Simulation summary

Within r2SCAN, monoclinic Nd2Ta2O7Cl2 (C2/m, No. 12) (at a temperature of 600 K) is found to have a phononic part of the thermal conductivity for heat flow along the crystallographic a axis of 2.3 W/m·K, a b-axis lattice thermal conductivity of 5.5 W/m·K and a LTC along the c-axis of 2.4 W/m·K.
Within r2SCAN, trigonal potassium nickel(IV) periodate (P312, No. 149) (at a temperature of 600 K) is found to have a lattice thermal conductivity (k_L) of 4.2 W/m·K, an isotopically pure lattice thermal conductivity of 4.3 W/m·K, a lattice thermal conductivity at a grain size of 100 nm of 3.5 W/m·K, a lattice heat diffusivity of 1.6 mm²/s, a C_V per unit volume of 2.63 MJ/(m³ K) and a heat-capacity-weighted mean anharmonic linewidth relative to frequency (%) of 2.1.
trigonal LaMgCuP2 (P3m1, No. 156) (at a temperature of 300 K) was studied in r2SCAN, where its phononic part of the thermal conductivity for heat flow along the crystallographic a axis equals 2.5 W/m·K, its b-axis lattice thermal conductivity equals 2.5 W/m·K and its LTC along the c-axis equals 1.2 W/m·K.
cubic Ba2MnHfO6 (Fm-3m, No. 225) (at a temperature of 300 K) was studied in r2SCAN+U, where its lattice thermal conductivity (k_L) equals 11 W/m·K, its isotopically pure lattice thermal conductivity equals 11 W/m·K, its lattice thermal conductivity at a grain size of 100 nm equals 6.1 W/m·K, its lattice heat diffusivity equals 4.1 mm²/s, its C_V per unit volume equals 2.57 MJ/(m³ K) and its heat-capacity-weighted mean anharmonic linewidth relative to frequency (%) equals 1.3.
tetragonal Mg6ZnCoO8 (P4/mmm, No. 123) (at a temperature of 600 K) was studied in r2SCAN+U, where its lattice thermal conductivity (k_L) equals 11 W/m·K, its isotopically pure lattice thermal conductivity equals 11 W/m·K, its lattice thermal conductivity at a grain size of 100 nm equals 6.6 W/m·K, its lattice heat diffusivity equals 2.8 mm²/s, its C_V per unit volume equals 4.10 MJ/(m³ K) and its heat-capacity-weighted mean anharmonic linewidth relative to frequency (%) equals 3.2.
Within r2SCAN+U, monoclinic Y2MnCrO6 (P2_1/c, No. 14) (at a temperature of 600 K) is found to have a lattice thermal conductivity (k_L) of 3.8 W/m·K, an isotopically pure lattice thermal conductivity of 3.8 W/m·K, a lattice thermal conductivity at a grain size of 100 nm of 3.1 W/m·K, a lattice heat diffusivity of 1.1 mm²/s, a C_V per unit volume of 3.47 MJ/(m³ K) and a heat-capacity-weighted mean anharmonic linewidth relative to frequency (%) of 3.4.
Within r2SCAN, monoclinic TiSn9O20 (C2/m, No. 12) (at a temperature of 300 K) is found to have a phononic part of the thermal conductivity for heat flow along the crystallographic a axis of 26 W/m·K, a b-axis lattice thermal conductivity of 23 W/m·K and a LTC along the c-axis of 22 W/m·K.
Within r2SCAN+U, rhombohedral Sr3Ni2O6 (R-3c, No. 167) (at a temperature of 600 K) is found to have a phononic part of the thermal conductivity for heat flow along the crystallographic a axis of 2.4 W/m·K, a b-axis lattice thermal conductivity of 2.4 W/m·K and a LTC along the c-axis of 3.0 W/m·K.
luzonite-type In3GaAs4 (P-43m, No. 215) (at a temperature of 600 K) was studied in r2SCAN+rVV10, where its lattice thermal conductivity (k_L) equals 7.7 W/m·K, its isotopically pure lattice thermal conductivity equals 7.7 W/m·K, its lattice thermal conductivity at a grain size of 100 nm equals 3.8 W/m·K, its lattice heat diffusivity equals 5.0 mm²/s, its C_V per unit volume equals 1.53 MJ/(m³ K) and its heat-capacity-weighted mean anharmonic linewidth relative to frequency (%) equals 2.3.
Within r2SCAN+U, mullite-type BiMn2O5 (at a temperature of 600 K) is found to have a lattice thermal conductivity (k_L) of 2.9 W/m·K, an isotopically pure lattice thermal conductivity of 2.9 W/m·K, a lattice thermal conductivity at a grain size of 100 nm of 2.4 W/m·K, a lattice heat diffusivity of 0.87 mm²/s, a C_V per unit volume of 3.29 MJ/(m³ K) and a heat-capacity-weighted mean anharmonic linewidth relative to frequency (%) of 3.1.
trigonal Ca3Se2S (P-3m1, No. 164) (at a temperature of 600 K) was studied in r2SCAN+rVV10, where its phononic part of the thermal conductivity for heat flow along the crystallographic a axis equals 4.7 W/m·K, its b-axis lattice thermal conductivity equals 4.7 W/m·K and its LTC along the c-axis equals 4.1 W/m·K.
K2HfF6 (C2/c) (at 300 K) was studied in r2SCAN, where its lattice thermal conductivity (k_L) equals 1.2 W/m·K, its isotopically pure lattice thermal conductivity equals 1.2 W/m·K, its lattice thermal conductivity at a grain size of 100 nm equals 1.1 W/m·K, its lattice heat diffusivity equals 0.46 mm²/s, its C_V per unit volume equals 2.53 MJ/(m³ K) and its heat-capacity-weighted mean anharmonic linewidth relative to frequency (%) equals 5.8.
Within r2SCAN, 4H-zinc selenide (P6_3mc, No. 186) (at a temperature of 300 K) is found to have a lattice thermal conductivity (k_L) of 15 W/m·K, an isotopically pure lattice thermal conductivity of 16 W/m·K, a lattice thermal conductivity at a grain size of 100 nm of 7.0 W/m·K, a lattice heat diffusivity of 8.9 mm²/s, a C_V per unit volume of 1.73 MJ/(m³ K) and a heat-capacity-weighted mean anharmonic linewidth relative to frequency (%) of 0.95. Experimentally, ZnSe (F-43m) has a thermal conductivity of 18 W/(m K) (300 K, CVD material).
Within r2SCAN, CaZrS3 (Pnma) (at 300 K) is found to have a lattice thermal conductivity (k_L) of 2.6 W/m·K, an isotopically pure lattice thermal conductivity of 2.6 W/m·K, a lattice thermal conductivity at a grain size of 100 nm of 2.1 W/m·K, a lattice heat diffusivity of 1.4 mm²/s, a C_V per unit volume of 1.81 MJ/(m³ K) and a heat-capacity-weighted mean anharmonic linewidth relative to frequency (%) of 2.1.
Within r2SCAN+rVV10, triclinic ScPSe2S2 (P-1, No. 2) (at a temperature of 600 K) is found to have a phononic part of the thermal conductivity for heat flow along the crystallographic a axis of 1.7 W/m·K, a b-axis lattice thermal conductivity of 1.2 W/m·K and a LTC along the c-axis of 0.46 W/m·K.
Within r2SCAN, rhombohedral ZnGeAsP (R3m, No. 160) (at a temperature of 300 K) (remark: metallic, and in good metals electrons carry most of the heat; the lattice part leaves out scattering by electrons, so may be too high) is found to have a phononic part of the thermal conductivity for heat flow along the crystallographic a axis of 26 W/m·K, a b-axis lattice thermal conductivity of 26 W/m·K and a LTC along the c-axis of 13 W/m·K.
Within r2SCAN, triclinic SrZr(PO4)2 (P-1, No. 2) (at a temperature of 600 K) is found to have a lattice thermal conductivity (k_L) of 1.2 W/m·K, an isotopically pure lattice thermal conductivity of 1.2 W/m·K, a lattice thermal conductivity at a grain size of 100 nm of 1.2 W/m·K, a lattice heat diffusivity of 0.45 mm²/s, a C_V per unit volume of 2.75 MJ/(m³ K) and a heat-capacity-weighted mean anharmonic linewidth relative to frequency (%) of 6.6.
Within r2SCAN, rhombohedral thorium(IV) nitride (R-3m, No. 166) (at a temperature of 600 K) is found to have a lattice thermal conductivity (k_L) of 2.8 W/m·K, an isotopically pure lattice thermal conductivity of 2.8 W/m·K, a lattice thermal conductivity at a grain size of 100 nm of 2.2 W/m·K, a lattice heat diffusivity of 1.2 mm²/s, a C_V per unit volume of 2.32 MJ/(m³ K) and a heat-capacity-weighted mean anharmonic linewidth relative to frequency (%) of 7.6.
Ag2CdSiTe4 (I-42m) (at 300 K) was studied in r2SCAN+rVV10, where its phononic part of the thermal conductivity for heat flow along the crystallographic a axis equals 0.83 W/m·K, its b-axis lattice thermal conductivity equals 0.83 W/m·K and its LTC along the c-axis equals 0.63 W/m·K.
triclinic CuZnW2O8 (P1, No. 1) (at a temperature of 300 K) was studied in r2SCAN, where its lattice thermal conductivity (k_L) equals 4.4 W/m·K, its isotopically pure lattice thermal conductivity equals 4.4 W/m·K, its lattice thermal conductivity at a grain size of 100 nm equals 3.2 W/m·K, its lattice heat diffusivity equals 1.6 mm²/s, its C_V per unit volume equals 2.80 MJ/(m³ K) and its heat-capacity-weighted mean anharmonic linewidth relative to frequency (%) equals 2.3.
hexagonal Sr4OI6 (P6_3mc, No. 186) (at a temperature of 300 K) was studied in r2SCAN+rVV10, where its phononic part of the thermal conductivity for heat flow along the crystallographic a axis equals 0.56 W/m·K, its b-axis lattice thermal conductivity equals 0.56 W/m·K and its LTC along the c-axis equals 0.68 W/m·K.
Within r2SCAN, monoclinic sodium phosphite (P2_1/c, No. 14) (at a temperature of 300 K) is found to have a phononic part of the thermal conductivity for heat flow along the crystallographic a axis of 1.9 W/m·K, a b-axis lattice thermal conductivity of 1.7 W/m·K and a LTC along the c-axis of 1.9 W/m·K.
cubic Cu3CdTi4O12 (Im-3, No. 204) (at a temperature of 300 K) was studied in r2SCAN, where its lattice thermal conductivity (k_L) equals 3.7 W/m·K, its isotopically pure lattice thermal conductivity equals 4.0 W/m·K, its lattice thermal conductivity at a grain size of 100 nm equals 3.6 W/m·K, its lattice heat diffusivity equals 1.2 mm²/s, its C_V per unit volume equals 3.21 MJ/(m³ K) and its heat-capacity-weighted mean anharmonic linewidth relative to frequency (%) equals 4.1.
Within r2SCAN+rVV10, WMo3Se4S4 (P3m1) (at 300 K) is found to have a phononic part of the thermal conductivity for heat flow along the crystallographic a axis of 69 W/m·K, a b-axis lattice thermal conductivity of 69 W/m·K and a LTC along the c-axis of 1.0 W/m·K.